Computed values

crystal	system	theory	remark	result
pristine W(110)	surface W atom (bonded to H and 10 W, and to 2 C of the adsorbate; 0.1 Å above the adsorbate-free surface's top heavy atom; one of 2 alike) beside reacted AlEt3 (split into C2H5Al (on W) and 2 × C2H5 (on W)), adsorbed at an areal density of 0.88/nm²	PBEsol ΔSCF on r2SCAN+rVV10 geometries	its lab check passed, but had no case like this; other products may be lower	core-level W 4f7/2 binding energy (from the Fermi level, calibrated to one measured line) 31.40 eV; core-level W 4f7/2 binding-energy shift (relative to the substrate's own line) 0.01 eV
amorphous Al2O3 layer between (110)-oriented tungsten electrodes with an additional 6.2 oxygen atoms per square nanometre	W atom (bonded to 2 O at 2.25 to 2.33 Å and 6 W at 2.59 to 3.26 Å; in the electrode's outer plane) in a stack	PBEsol ΔSCF on r2SCAN geometries	atoms' shifts narrowly missed their lab check; one small model of the interface; the stack has a lower, rebuilt form	core-level W 4f7/2 binding energy (from the Fermi level, calibrated to one measured line) 31.31 eV; core-level W 4f binding-energy shift (relative to the mean line inside the electrode) 0.15 eV; initial-state part of the W 4f shift (relative to the mean line inside the electrode) 0.34 eV; final-state (screening) part of the W 4f shift (relative to the mean line inside the electrode) -0.19 eV
sandwich of m-phase HfO2(010) between tungsten (110) slabs (oxygen content raised by 5.6 atoms per nm²)	W atom (bonded to 2 O at 2.18 to 2.35 Å and 7 W at 2.59 to 3.15 Å; 2.7 Å from the defect's centre; in the electrode's outer plane) at a W vacancy (in the electrode's outer plane) in a stack	PBEsol ΔSCF on r2SCAN geometries	atoms' shifts narrowly missed their lab check; one small model of the interface	core-level W 4f7/2 binding energy (from the Fermi level, calibrated to one measured line) 31.41 eV; core-level W 4f binding-energy shift (relative to the mean line inside the electrode without the defect) 0.27 eV; initial-state part of the W 4f shift (relative to the mean line inside the electrode without the defect) 0.53 eV; final-state (screening) part of the W 4f shift (relative to the mean line inside the electrode without the defect) -0.26 eV